Calculated properties

wurtzite GaN (space group P63mc), Ca on Ga's site, charge +1, spin 1, about Cs symmetry by PBEsol on HSE06 geometries → total calcium spin population 0.06 electrons, total gallium spin population 0.00 electrons, total nitrogen spin population 1.94 electrons
half-cell reaction [TeOF$_{5}$(OH)]²⁻(aq) + 2 H⁺(aq) + 2 e⁻ ⇌ [TeF$_{5}$(OH)]²⁻(aq) + H$_{2}$O in water by DLPNO-CCSD(T)/CBS//B3LYP-D4 plus ωB97M-V/SMD solvation with no outer waters (remark: the same calculation in ωB97M-V/SMD missed its lab check; the method's mean absolute error on like measurements is 0.29 V) → standard half-cell reduction potential versus SHE 1.19 V
amorphous Al$_{2}$O$_{3}$/amorphous InGaZn$_{4}$O$_{7}$ heterostructure, Mg on Zn's site with added H (charge +1; 2.2 Å into the amorphous InGaZn4O7 from the interface; nearest its centre are O at 1.7 Å, Zn at 2.2 Å and Mg at 2.2 Å) in a stack by PBEsol on HSE06 geometries (remark: atoms' shifts narrowly missed their lab check; one small model of the interface) → defect-induced initial-state O 1s CLS of a single atom at 2.9 Å from the centre of the defect 0.35 eV, defect-induced initial-state Zn 2p CLS of a single atom at 3.3 Å from the centre of the defect 0.24 eV, defect-induced initial-state Zn 2p CLS of a single atom at 3.4 Å from the centre of the defect 0.67 eV, defect-induced initial-state O 1s CLS of a single atom at 3.9 Å from the centre of the defect -0.06 eV, defect-induced initial-state O 1s CLS of a single atom at 4.0 Å from the centre of the defect -0.01 eV, defect-induced initial-state O 1s CLS of a single atom at 4.2 Å from the centre of the defect 0.05 eV
Ni(CH$_{2}$CHCH)* → Ni* + CH$_{2}$CHCH* step on a NiAl(110) surface terminated by both Al and Ni and precovered with 6.4 Al(CH$_{3}$) per nm², in-plane cell area 0.94 nm² by rev-vdW-DF2 (remark: this method missed its lab check on clean surfaces' barriers; the layer rearranges into a higher form than its reference, and a lower one may exist; an adsorbed state may be short-lived) → E$_{a}$ from the adsorbed reactant 0.53 eV, activation energy of the reverse reaction from the separately adsorbed products 0.61 eV
rhombohedral perovskite AlLaO$_{3}$, (Mg$_\text{Al}$ + H$_\text{i}$) complex, charge -2, C1 symmetry, local vibrational mode: the highest of 3 by r²SCAN (remark: may depend on the cell's size and k-points) → H→D isotope shift of the defect's harmonic vibrational frequency -534.6 1/cm, harmonic frequency ratio r = ω(H)/ω(D) for deuterium substitution of the defect's hydrogen 1.407
clean copper (110) surface, ordered monolayer of the carboxylic acid C11H5F17O2 (R-COOH → RCOO* + ½ H2, R = 1H,1H,2H,2H-perfluorodecyl), coverage 3.19 molecules nm⁻², 2 per surface cell by BEEF-vdW on rev-vdW-DF2 geometries (remark: not checked against measurements) → work function of the surface without the monolayer 4.66 eV
C replacing O, plus added F, near the interface of an amorphous SiO$_{2}$ layer on amorphous InGaZnO$_{4}$, in the amorphous InGaZnO$_{4}$, 1.7 Å away from interface 1 by HISS (remark: one site in one model; includes a wider rearrangement of the stack; an unsure charge correction; its depth differs with its charge; not checked against measurements) → reaction energy of passivation with F$_{2}$ as the atomic reservoir, E$_{F}$ at midgap of amorphous InGaZnO$_{4}$ (negative if exothermic) -1.76 eV, passivation reaction energy at the midgap Fermi level of amorphous InGaZnO$_{4}$, HF consumed and 1/2 H$_{2}$ formed (negative if exothermic) 1.28 eV
a-InGaO (In:Ga = 2:1), Ga atom (bonded to 4 O; 2.15 Å from the defect) at an O vacancy with one H 2.6 Å away (charge -1; as H on metal; the missing O was bonded to 2 In and 1 Ga; the metals nearest to the vacant site are In at 1.4 Å, In at 1.9 Å, Ga at 2.2 Å, In at 3.4 Å and In at 3.4 Å) by HSE06 on r²SCAN geometries (remark: such values missed their lab check; a learned potential made the glass; metals trap two of the electrons, and in HSE06 such forms are almost never as stable as charge +1) → nuclear quadrupole coupling constant C_Q of ⁷¹Ga -8.4 MHz
bare ($\bar{1}$11) surface of monoclinic ZrO$_{2}$, surface Zr atom (bonded to 6 O, and to F of the adsorbate; 0.8 Å below the adsorbate-free surface's top heavy atom; one of 2 alike) beside reacted CF2 (split into CF (on O and Zr) and F (on Zr)), at a coverage of 0.75/nm² by r²SCAN ΔSCF on r²SCAN+rVV10 geometries (remark: its lab check passed, but had no case like this; its calibration, in a metal, may not carry over; other products may be lower; less sure for a transition metal in a compound) → Zr 3d5/2 core-level binding energy (CLBE, from the surface's pre-adsorption vacuum level, aligned to one measured peak) 186.73 eV
Si$_{3}$H$_{8}$* → SiH$_{3}$SiHSiH$_{3}$* + H* on Ni/Si-terminated NiSi(111) with 2.6 preadsorbed PF$_{3}$ per nm², in-plane cell area 1.16 nm² by optB88-vdW//rev-vdW-DF2 (remark: the same calculation in rev-vdW-DF2 missed its lab check on clean surfaces' barriers) → activation energy of the reverse reaction from the separately adsorbed products 1.61 eV
substitutional C on Si sites at the MoSi$_{2}$(110)/TiN(111) interface (tetragonal MoSi$_{2}$, N-terminated TiN), most energetically favourable site, 1 impurity atom per 0.71 nm², cell matching 4:9, misorientation 0.1°, strain on TiN 0.9%/0.6% by r²SCAN (remark: an idealized interface, with no sites tried inside the TiN) → shortest C-N distance from the solute 1.24 Å, net atomic charge of the C solute (Bader) 0.49 e, Voronoi volume V$_{V}$ of solute C 13.4 Å³
HfO2 (space group Pca21), Si on Hf's site, net spin 1 μB at charge +1 and 0 μB at charge 0 by DD-r²SCAN (remark: such values missed their lab check) → effective phonon energy ħΩ in charge state +1, along the +1/0 configuration coordinate 30 meV, relaxation energy in charge state 0, from the equilibrium geometry of charge state +1 1.80 eV, mean number of phonons emitted (Huang–Rhys factor) on relaxing in charge state 0 from the charge +1 geometry 57, effective phonon energy ħΩ in charge state 0, along the +1/0 configuration coordinate 28 meV, emission bandwidth at 0 K for electron capture by a center of charge +1 0.56 eV
SiC (space group F-43m), Mg on Si's site at the C core of the 90° Shockley partial, Burgers vector 1/6⟨112⟩, line along ⟨110⟩, glide plane (111), core structure: glide set, with the double-period reconstruction, one defect per 12.3 Å of line by HSE06 on r²SCAN geometries (remark: not checked against measurements) → equilibrium charge state q at the dislocation core for E$_{F}$ = E$_{VBM}$ + E$_{g}$/2 0.00 e, equilibrium charge state q in the bulk for E$_{F}$ = E$_{VBM}$ + E$_{g}$/2 -1 e, (0/-1) transition level above the bulk valence band maximum for the defect at the dislocation core 1.26 eV, (-1/-2) transition level above the bulk valence band maximum for the defect at the dislocation core 1.79 eV, bulk defect level (+1/0) above E$_{v}$ 0.48 eV, bulk defect level (0/-1) above E$_{v}$ 0.80 eV
interstitial O near the HfO$_{2}$/GaN(0001) interface, 4.4 Å deep in amorphous HfO$_{2}$, from the N-face GaN(000$\bar{1}$) interface (no. 2), bonded to 3 Hf and 1 O (charge 0) or to 4 Hf (charge -2) by HISS (remark: one site in one model; includes a wider rearrangement of the stack; not converged with the cell's size; the same calculation in HSE06 missed its lab check) → defect effective U parameter centered on charge state -1 -0.62 eV
oxygen vacancy with incorporated hydrogen near the interface between amorphous HfO$_{2}$ and the amorphous Al$_{2}$O$_{3}$ beneath it, in the amorphous Al$_{2}$O$_{3}$, 0.9 Å away from interface 1 by HSE (remark: one site in one model; the passivant doesn't stay bonded at the defect; its depth differs with its charge) → net spin magnetic moment in charge state +2 1 μB, nearest-neighbour distance of the H atom (H–O), q = +2 0.962 Å, q$_{IAO}$(H), charge state +2 0.37 e, largest atomic Hirshfeld spin population, on Hf, charge state +2 0.44 μB
clean Si(001)-2×1, band of the bend of SiH bonded to three Si (2 modes per cell) at the reacting site after the step SnH4(g) → SnH3* + H* (at neighbouring atoms of two dimers in one row (bare Si and bare Ge)), 2.4 nm² cell by rev-vdW-DF2 (remark: not checked against measurements; the product may have lower forms) → integrated IR absorption intensity per cell, polarised along the surface normal 0.2 km/mol
CH$_{3}$CH$_{2}$OH* → CH$_{3}$CHOH* + H* on Mo(110) precovered with 2.9 (CH$_{3}$)$_{3}$CN/nm², in-plane cell area 1.75 nm² by harmonic transition-state theory on rev-vdW-DF2 (remark: this method missed its lab check on clean surfaces' barriers; any barrier to entering the layer is left out) → log10 of the reactive uptake coefficient at 300 °C, excluding site blocking by the layer -4.8
amorphous SiO$_{2}$ with 1.4 free OH per nm², ligand transfer O* + COF2 → O-COF* + F*, which hands F to a top Si atom (originally bonded to 4 O), surface area of 1.45 nm² per cell by rev-vdW-DF2//r²SCAN+rVV10 (remark: not checked against measurements; one patch of a glass that a learned potential made; the site is in a strained three-membered ring; the surface is metastable, as it has a lower form) → adsorption energy before reaction (negative if bound) -0.30 eV, reaction energy from the separated reactants to the product -1.98 eV
the transition state for diffusion of Cl into the Si-terminated tetragonal MoSi2(112) surface, 1.2 Cl atoms/nm², between its most stable site up to 2.15 Å deep and that 2.15 to 4.3 Å deep by rev-vdW-DF2 (remark: the saddle leads to a state with a displaced host atom) → perpendicular height of chlorine measured from the outermost atoms of the clean surface -4.05 Å, nearest-neighbor Cl–Si distance 2.27 Å, Cl Bader charge -0.94 e
Nb$_{4}$N$_{3}$ (space group I4/mmm), dissolved Mg, rich limits from the elemental reference phases or the onset of spontaneous vacancy formation, neglecting secondary compound phases by optB86b-vdW on r²SCAN geometries (remark: the same calculation in r2SCAN missed its lab check) → equilibrium activation energy for diffusion by the Nb vacancy mechanism, relative to its most stable site (Nb-rich limit) 5.39 eV, Q (V_Nb mechanism, equilibrium, N-rich, from the most stable site) 3.38 eV
cubic ZnS, substitutional K impurity at the Zn site, chemical potentials referenced to the elemental phases by rev-vdW-DF2 with HSE06 band edges (remark: not converged with the cell's size; not checked against measurements) → E$_{form}$ (E$_{F}$ at midgap) 1.53 eV, favored charge state for the Fermi level at the gap center -1 e
amorphous In-Ga-Zn-O (In:Ga:Zn = 1:3:6), O atom (neighbours Zn at 1.92 Å (which has 4 O), Zn at 1.92 Å (4 O), Zn at 1.96 Å (4 O), In at 2.15 Å (6 O); 2.64 Å from the defect) at an O vacancy (charge +2; the missing O was bonded to 1 Ga and 2 Zn; nearest metals Zn at 2.3 Å, Zn at 2.4 Å, Ga at 2.5 Å, Zn at 2.9 Å and Ga at 3.0 Å), convolved with a 1 eV broadening function, energies calibrated on the observed peak of ZnO by r²SCAN with a full core hole (remark: not checked against measurements; a learned potential made the glass) → O K-edge absorption cross section at the 1st of 3 peaks 0.68 Mb, oxygen K-edge photoabsorption cross section at peak 2 of 3 1.05 Mb, maximum cross-section of the 3rd of 3 peaks in the O K-edge absorption spectrum 0.88 Mb
Zn$_{7}$MgSe$_{8}$ (space group F$\bar{4}$3m), Cr$_\text{i}$ center, ordered alloy by HSE (remark: a lower state may be missing; this method missed its lab check on levels) → zero-phonon transition energy for electron capture by the q = +2 defect 1.57 eV, reorganisation energy λ for electron capture by a centre of charge +2 0.52 eV, luminescence band maximum for radiative capture of an electron by the defect with charge +2 1.05 eV, emission bandwidth at 300 K for electron capture by a center of charge +2 0.40 eV
the reaction CH3OH* → CH3* + OH* on Ru(0001) precovered with 2.5 acac per nm², 1.59 nm² cell, acac: acetylacetonate by r²SCAN+rVV10//rev-vdW-DF2 (remark: the same calculation in rev-vdW-DF2 missed its lab check on clean surfaces' barriers; the barrier may be too high, as the path starts above the reactants' lowest state; the barrier may be too low, as DFT didn't follow the whole path) → E$_{a}$ from the adsorbed reactant 1.60 eV, activation energy of the reverse reaction from the separately adsorbed products 2.86 eV, transition-state energy relative to the gas-phase reactant 0.60 eV
CH$_{2}$CH* → CH$_{2}$* + CH* on the Si-terminated HfSi(210) surface (b < c < a) by optB88-vdW//rev-vdW-DF2 (remark: not checked against measurements) → ΔE$_{r}$ (each adsorbed species calculated separately) -0.01 eV
monoclinic Ga$_{2}$O$_{3}$, (N$_\text{O}$ + Si$_\text{Ga}$) complex, charge 0, at a 4-fold site of O and a 4-fold site of Ga, Cs symmetry, local vibrational mode: the 4th highest of 4 by r²SCAN (remark: may lie within the host's longitudinal optical band) → KE(O)/KE(mode) for O at 1.67 Å from defect Si (maximum over 3 such atoms) 0.33, mode kinetic energy fraction on O at 1.67 Å from the defect Si atom (2nd highest value among 3 such neighbors) 0.30, KE(defect Si)/KE(mode) 0.13, KE(defect N)/KE(mode) 0.03, kinetic energy distribution (KED) fraction for the 3rd most contributing of 3 O atoms located 1.67 Å from the defect Si 0.02
the reaction IrCl(CO)3* → Ir(CO)3* + Cl* on Ir(111) precovered with 7.8 Si per nm², 1.03 nm² cell by r²SCAN+rVV10//rev-vdW-DF2 (remark: the same calculation in rev-vdW-DF2 missed its lab check on clean surfaces' barriers; a bond is so stretched that an adsorbate may be little more than its pieces; it may split as it lands; the surface itself rearranges) → E$_{a}$ from the adsorbed reactant 0.06 eV
diamond-cubic Ge (space group Fd-3m), interstitial Ti, at the measured lattice, charge +2, spin 1, about C3v symmetry by r²SCAN on HSE06 geometries (remark: a mean over unlike nuclei or directions) → total germanium spin population 0.56 electrons, total titanium spin population 1.44 electrons
amorphous Ga-Zn oxide (Ga:Zn = 5:1), O atom (bonded to 2 Ga and 1 Zn at 1.80 to 2.03 Å), defect-free, quenched sample 7 by r²SCAN with semicore states (remark: such values missed their lab check; a learned potential made the glass) → NQCC C_Q for ¹⁷O 3.97 MHz
near-interface Si vacancy in HfSiO$_{4}$/Si(001), 0.4 Å into the Si from interface 1, the upper (001) face of Si against HfSiO4, at a site bonded to 2 O + 2 Si by HSE (remark: one site in one model) → net spin magnetic moment in charge state 0 0.00 μB, d$_{min}$(O-Si) across the vacancy, q = 0 1.67 Å
IrSi (space group Pnma), He migration by the interstitial mechanism, on the way He takes a site of Si and pushes that atom out by r²SCAN (remark: not checked against measurements; one hop wasn't confirmed by a DFT saddle, so a barrier may be higher) → migration energy for three-dimensional diffusion excluding zero-point energy 1.57 eV, zero-point-corrected energy barrier to three-dimensional migration 1.50 eV
hydrogen adatom on Si-terminated NiSi$_{2}$(111) bearing 13.0 preadsorbed Si atoms per square nanometre, in-plane cell area 1.15 nm² by r²SCAN+rVV10//rev-vdW-DF2 (remark: the same calculation in rev-vdW-DF2 missed its lab check on clean surfaces) → formation energy relative to H$_{2}$(g) -0.36 eV, weakening of adsorption relative to the clean surface (positive if weaker) 0.05 eV